Simulation summary

crystal  space group  method  theoretical band gap [eV]
AgAl4  C2/m  vdW-DF-cx  0.00
AgCd2InS4  I-42m  HSE06  1.76
YPt5Al2  I4/mmm  HSEsol  0.00
L11 PdAg  R-3m  BEEF-vdW  0.00